{"formula": "2H-AlN", "case": "N vacancy defect neighboring a Ge substitutional on Al, charge -1, spin 1/2, about Cs symmetry, nucleus: Al with 4 N at 1.86 to 1.90 Å, 5.27 Å from the atom with the most spin, mean of 2 alike", "xc": "DD-PBE0 on HSE06 geometries", "remark": "this charge is never the stable one; rough, as it's sensitive to the k-mesh; the isotropic part lacks core polarization", "isotropic component of the aluminum-27 hyperfine interaction [MHz]": 14.9, "b(²⁷Al) = (A_∥ − A_iso)/2 [MHz]": 1.56}
{"formula": "alpha-Al2O3", "case": "Y substitutional on Al neighboring a C substitutional on Al, charge +2, spin 1/2, about C1 symmetry, nucleus: Al with 6 O at 1.82 to 2.00 Å, 1.82 Å from the atom with the most spin", "xc": "r²SCAN on HSE06 geometries", "remark": "the isotropic part lacks core polarization", "isotropic component of the aluminum-27 hyperfine interaction [MHz]": -25.1, "b(²⁷Al) = (A_∥ − A_iso)/2 [MHz]": 1.42}